Calculations on tetragonal Sr₂Ir₄SnSb₃ (P4̄m2) with r²SCAN yield an imaginary part of the interband dielectric function at 3 eV of 7.1 and an imaginary part of the interband dielectric function at 5 eV of 6.3. With r²SCAN, we obtain for tetragonal SrLa₂YRu (P4/mmm) an imaginary part of the interband dielectric function at 0.5 eV of 57, an imaginary part of the interband dielectric function at 0.75 eV of 38, an imaginary part of the interband dielectric function at 1 eV of 29, an imaginary part of the interband dielectric function at 1.25 eV of 23, an imaginary part of the interband dielectric function at 1.5 eV of 20 and an imaginary part of the interband dielectric function at 2 eV of 13. With r2SCAN+U, we obtain for Ce4NbO10 (R-3m) an imaginary part of the interband dielectric function at 0.5 eV of 0.75, an imaginary part of the interband dielectric function at 0.75 eV of 0.17, an imaginary part of the interband dielectric function at 1 eV of 0.34, an imaginary part of the interband dielectric function at 1.25 eV of 0.42, an imaginary part of the interband dielectric function at 1.5 eV of 0.18 and an imaginary part of the interband dielectric function at 2 eV of 0.13. With r²SCAN, we obtain for monoclinic Sc₂VC₂ (C2/c) an imaginary part of the interband dielectric function at 0.5 eV of 40, an imaginary part of the interband dielectric function at 0.75 eV of 34, an imaginary part of the interband dielectric function at 1 eV of 23, an imaginary part of the interband dielectric function at 1.25 eV of 16, an imaginary part of the interband dielectric function at 1.5 eV of 11 and an imaginary part of the interband dielectric function at 2 eV of 8.5. Calculations on rhombohedral Rb₄Au₇Sn₂ (R3̄m) with r²SCAN yield an imaginary part of the interband dielectric function at 0.5 eV of 22, an imaginary part of the interband dielectric function at 0.75 eV of 12, an imaginary part of the interband dielectric function at 1 eV of 8.8, an imaginary part of the interband dielectric function at 1.25 eV of 10, an imaginary part of the interband dielectric function at 1.5 eV of 11 and an imaginary part of the interband dielectric function at 2 eV of 8.3. Calculations on orthorhombic Pt₅Ga₃ (Cmmm) with r²SCAN yield an imaginary part of the interband dielectric function at 3 eV of 15 and an imaginary part of the interband dielectric function at 5 eV of 8.2. With r²SCAN, we obtain for Ca2AgSn3 (Cm) an imaginary part of the interband dielectric function at 3 eV of 14 and an imaginary part of the interband dielectric function at 5 eV of 4.6. Calculations on tetragonal Sc₂Pd₂Ag (P4/mbm) with r²SCAN yield an imaginary part of the interband dielectric function at 0.5 eV of 79, an imaginary part of the interband dielectric function at 0.75 eV of 44, an imaginary part of the interband dielectric function at 1 eV of 31, an imaginary part of the interband dielectric function at 1.25 eV of 18, an imaginary part of the interband dielectric function at 1.5 eV of 18 and an imaginary part of the interband dielectric function at 2 eV of 12. Calculations on cubic TlTe₂O₆ (Fd3̄m) with r²SCAN yield an imaginary part of the interband dielectric function at 0.5 eV of 13, an imaginary part of the interband dielectric function at 0.75 eV of 12, an imaginary part of the interband dielectric function at 1 eV of 16, an imaginary part of the interband dielectric function at 1.25 eV of 9.2, an imaginary part of the interband dielectric function at 1.5 eV of 3.3 and an imaginary part of the interband dielectric function at 2 eV of 0.71. With r²SCAN, we obtain for Ni2ZrGe (Cmcm) an imaginary part of the interband dielectric function at 0.5 eV of 40, an imaginary part of the interband dielectric function at 0.75 eV of 30, an imaginary part of the interband dielectric function at 1 eV of 25, an imaginary part of the interband dielectric function at 1.25 eV of 31, an imaginary part of the interband dielectric function at 1.5 eV of 31 and an imaginary part of the interband dielectric function at 2 eV of 23. With r²SCAN, we obtain for tetragonal BaAg₄In₂ (I4/mcm) an imaginary part of the interband dielectric function at 3 eV of 8.3 and an imaginary part of the interband dielectric function at 5 eV of 3.9. Calculations on orthorhombic Sc₅TiRu₆ (Cmmm) with r²SCAN yield an imaginary part of the interband dielectric function at 3 eV of 16 and an imaginary part of the interband dielectric function at 5 eV of 15. Calculations on CoPdTe4 (C2/m) with r2SCAN+rVV10 yield an imaginary part of the interband dielectric function at 3 eV of 11 and an imaginary part of the interband dielectric function at 5 eV of 4.7. Calculations on MgCu4Sn-type PrMgNi₄ with r²SCAN yield an imaginary part of the interband dielectric function at 0.5 eV of 66, an imaginary part of the interband dielectric function at 0.75 eV of 65, an imaginary part of the interband dielectric function at 1 eV of 53, an imaginary part of the interband dielectric function at 1.25 eV of 32, an imaginary part of the interband dielectric function at 1.5 eV of 30 and an imaginary part of the interband dielectric function at 2 eV of 17. With r²SCAN, we obtain for tetragonal CrRhPt₂ (P4/mmm) an imaginary part of the interband dielectric function at 0.5 eV of 54, an imaginary part of the interband dielectric function at 0.75 eV of 44, an imaginary part of the interband dielectric function at 1 eV of 39, an imaginary part of the interband dielectric function at 1.25 eV of 36, an imaginary part of the interband dielectric function at 1.5 eV of 33 and an imaginary part of the interband dielectric function at 2 eV of 27. With r²SCAN, we obtain for tetragonal ordered Nb₂W₀.₅Mo₂.₅ (P4/mmm) an imaginary part of the interband dielectric function at 0.5 eV of 43, an imaginary part of the interband dielectric function at 0.75 eV of 34, an imaginary part of the interband dielectric function at 1 eV of 31, an imaginary part of the interband dielectric function at 1.25 eV of 34, an imaginary part of the interband dielectric function at 1.5 eV of 30 and an imaginary part of the interband dielectric function at 2 eV of 21. Calculations on Sr4Pd (I4/mmm) with r2SCAN+rVV10 yield an imaginary part of the interband dielectric function at 0.5 eV of 57, an imaginary part of the interband dielectric function at 0.75 eV of 48, an imaginary part of the interband dielectric function at 1 eV of 32, an imaginary part of the interband dielectric function at 1.25 eV of 23, an imaginary part of the interband dielectric function at 1.5 eV of 11 and an imaginary part of the interband dielectric function at 2 eV of 6.2. Calculations on Sr2Pd4AlSn3 (P-4m2) with r²SCAN yield an imaginary part of the interband dielectric function at 3 eV of 5.1 and an imaginary part of the interband dielectric function at 5 eV of 5.9. With r²SCAN, we obtain for rhombohedral SrHf₄S₈ (R3̄m) an imaginary part of the interband dielectric function at 3 eV of 9.3 and an imaginary part of the interband dielectric function at 5 eV of 2.8. Calculations on cubic PuAs (Pm3̄m) with r²SCAN yield an imaginary part of the interband dielectric function at 0.5 eV of 29, an imaginary part of the interband dielectric function at 0.75 eV of 18, an imaginary part of the interband dielectric function at 1 eV of 20, an imaginary part of the interband dielectric function at 1.25 eV of 23, an imaginary part of the interband dielectric function at 1.5 eV of 21 and an imaginary part of the interband dielectric function at 2 eV of 18. Calculations on monoclinic Ca₂MgIr₂In₃ (Cm) with r²SCAN yield an imaginary part of the interband dielectric function at 0.5 eV of 72, an imaginary part of the interband dielectric function at 0.75 eV of 47, an imaginary part of the interband dielectric function at 1 eV of 27, an imaginary part of the interband dielectric function at 1.25 eV of 21, an imaginary part of the interband dielectric function at 1.5 eV of 18 and an imaginary part of the interband dielectric function at 2 eV of 14. Calculations on tetragonal HfAu₂ (I4/mmm) with r²SCAN yield an imaginary part of the interband dielectric function at 3 eV of 15 and an imaginary part of the interband dielectric function at 5 eV of 11. Calculations on monoclinic Au₄InSb (Cm) with r²SCAN yield an imaginary part of the interband dielectric function at 3 eV of 7.8 and an imaginary part of the interband dielectric function at 5 eV of 4.8. With r²SCAN, we obtain for cubic V₂CrRu (Fm3̄m) an imaginary part of the interband dielectric function at 0.5 eV of 70, an imaginary part of the interband dielectric function at 0.75 eV of 52, an imaginary part of the interband dielectric function at 1 eV of 40, an imaginary part of the interband dielectric function at 1.25 eV of 36, an imaginary part of the interband dielectric function at 1.5 eV of 33 and an imaginary part of the interband dielectric function at 2 eV of 40. Calculations on orthorhombic SrAu₂Bi₄ (Cmmm) with r2SCAN+rVV10 yield an imaginary part of the interband dielectric function at 3 eV of 11 and an imaginary part of the interband dielectric function at 5 eV of 7.3. Calculations on Sr2InSn3 (Cm) with r²SCAN yield an imaginary part of the interband dielectric function at 3 eV of 16 and an imaginary part of the interband dielectric function at 5 eV of 4.8. Calculations on orthorhombic Sc₃Ru₂Cu (Cmmm) with r²SCAN yield an imaginary part of the interband dielectric function at 3 eV of 14 and an imaginary part of the interband dielectric function at 5 eV of 11. With r²SCAN, we obtain for tetragonal Ti₃MoC₄ (I4/mmm) an imaginary part of the interband dielectric function at 0.5 eV of 43, an imaginary part of the interband dielectric function at 0.75 eV of 27, an imaginary part of the interband dielectric function at 1 eV of 28, an imaginary part of the interband dielectric function at 1.25 eV of 13, an imaginary part of the interband dielectric function at 1.5 eV of 11 and an imaginary part of the interband dielectric function at 2 eV of 12. With r²SCAN, we obtain for hexagonal Mo₂P₃ (P6̄m2) an imaginary part of the interband dielectric function at 3 eV of 14 and an imaginary part of the interband dielectric function at 5 eV of 18. With r²SCAN, we obtain for tetragonal Sr₂MgAg₄Sn₃ (P4̄m2) an imaginary part of the interband dielectric function at 0.5 eV of 73, an imaginary part of the interband dielectric function at 0.75 eV of 32, an imaginary part of the interband dielectric function at 1 eV of 22, an imaginary part of the interband dielectric function at 1.25 eV of 19, an imaginary part of the interband dielectric function at 1.5 eV of 16 and an imaginary part of the interband dielectric function at 2 eV of 10. With r²SCAN, we obtain for orthorhombic TaVMo₂B₄ (Amm2) an imaginary part of the interband dielectric function at 3 eV of 14 and an imaginary part of the interband dielectric function at 5 eV of 14. With r²SCAN, we obtain for orthorhombic Ca₃Zn₂Ge₃ (Cmcm) an imaginary part of the interband dielectric function at 0.5 eV of 6.2, an imaginary part of the interband dielectric function at 0.75 eV of 10, an imaginary part of the interband dielectric function at 1 eV of 18, an imaginary part of the interband dielectric function at 1.25 eV of 15, an imaginary part of the interband dielectric function at 1.5 eV of 17 and an imaginary part of the interband dielectric function at 2 eV of 27.